DFT results

With r²SCAN+rVV10//rev-vdW-DF2, we obtain for the decomposition of *HCOOH to *HCO and *OH on PF3-modified Ir(111) (PF3 coverage 2.9 nm⁻²) (1.03 nm² cell) (remark: not checked against measurements) a reaction energy with each species adsorbed separately of 0.00 eV.